First-principles data

Crystal	Space group	System	Theory	Remark	Average lattice thermal conductivity at room temperature (r2SCAN+U) [W/(m K)]	Lowest directional κ_L at room temperature (r2SCAN+U, phonon BTE) [W/(m K)]
manganese(IV) fluoride (MnF4)	#212	temperature: 300	Boltzmann equation in r2SCAN+U	without scattering by spins	1.37	1.37